First-principles data

[DFT-r2SCAN] (110) Hf3Si surface (I-4, No. 82), 7.6 Å thick film: surface energy γ = 2.03 J m⁻²
[vdW-DF] (110) Pt3Co surface (Pmmm, No. 47), 4.4 Å thick film (remark: doubtful: it includes the strain energy of another functional's geometry): surface energy γ = 1.57 J m⁻²
[DFT-HSE06] PtPd3P (C2/m), (100) surface, 10.9 Å film (remark: doubtful: it includes the strain energy of another functional's geometry): surface energy γ = 1.39 J m⁻²
[DFT-r2SCAN] (110) MoSrF6 surface (I4/m, No. 87), 13.0 Å thick film (remark: doubtful: it includes the strain energy of another functional's geometry): surface energy γ = 0.16 J m⁻²